Computed values

Calculations on atomic H on the stepped Ru(10-15) surface (9.9 H/nm² adlayer (10 per cell), weakest-bound atom in its most stable position, in the presence of the other adatoms) with rev-vdW-DF2 yield a z(H) − z(top atoms of clean surface) of 0.43 angstrom, a shortest d(H–Ru) of 1.87 angstrom, a distance from H to its nearest H neighbor in the adlayer of 2.77 angstrom and a H Bader charge of -0.22 e. Calculations on H/RuAl(110) (Al–Ru-terminated surface) (1.3 hydrogen atoms per square nanometre, energetically most favourable site) with rev-vdW-DF2 yield a z(H) − z(top atoms of clean surface) of 0.98 angstrom, a shortest d(H–Ru) of 1.81 angstrom, a shortest d(H–Al) of 2.05 angstrom and a H Bader charge of -0.35 e. Calculations on H(ads) on the Pd (111) facet (15.1 H/nm² adlayer (9 per cell), weakest-bound atom in its most stable position, in the presence of the other adatoms) with rev-vdW-DF2 yield a z(H) − z(top atoms of clean surface) of 0.93 angstrom, a shortest d(H–Pd) of 1.81 angstrom, a distance from H to its nearest H neighbor in the adlayer of 2.76 angstrom and a H Bader charge of -0.05 e.